We ran DFT-LDA on Ba2Ca2HfTi3O12 [P-4] (remark: doubtful: the cell and its end members may not have kept one structure) and found that its E_mix (ref. BaCaTi₂O₆ and BaCaHf₂O₆, both I4̄2m) is 5.785 meV atom⁻¹.